DFT results

HSE06 on r2SCAN geometries predicts that an O atom (neighbours Zn at 1.88 Å (which has 3 O), In at 2.18 Å (5 O), In at 2.29 Å (6 O), In at 2.36 Å (6 O); 2.85 Å from the defect) at an O vacancy (charge +2; the missing O was bonded to 2 In and 1 Zn; nearest metals In at 2.4 Å, Zn at 2.5 Å, In at 2.6 Å, In at 3.3 Å and In at 3.6 Å) in amorphous mixed oxide of indium, gallium and zinc in the atomic proportions 10:1:1 (remark: such values missed their lab check; a learned potential made the glass; the structure isn't a minimum in HSE06; includes a lasting rearrangement of the glass; the sign means little, as η is near 1) has a ¹⁷O C_Q of -1.56 MHz and an EFG asymmetry parameter η of 0.86.